[r2SCAN] rhombohedral Ge₂Ni₃ (R3̄m): Im ε_inter at ħω = 3 eV = 9.8, Im ε_inter at ħω = 5 eV = 9.9
[r2SCAN+U] KCeCdBr6 (P-31c): volume per atom = 37.1 Å³/atom
[r2SCAN+rVV10 shifted to the HSE06 gap] Rb2PbI2Br2 (I4/mmm): ordinary refractive index at 589 nm = 2.11, index of refraction for c-polarized light (589 nm) = 2.09
[HSE06] AgIrO3 (P-1): calculated energy gap = 0.70 eV
[r2SCAN+rVV10] monoclinic Ca₃Pd₂Sb₄ (C2/m): calculated Eg^SOC = 0.00 eV
[r2SCAN shifted to the HSE06 gap] Ba3In2NpO9 (P-3m1): n∞ = 2.09, high-frequency dielectric constant = 4.37, index of refraction n for 589 nm light = 2.16, static electronic birefringence = 0.025, double refraction for 589 nm light = 0.031, Abbe number (νd) = 20
[r2SCAN] ScNbO4 (C2/m): me* = 1.10 m₀
[r2SCAN] monoclinic Cu₂ScSi₃ (C2/m): average interband contribution to Im(ε) in the 800–2500 nm range = 35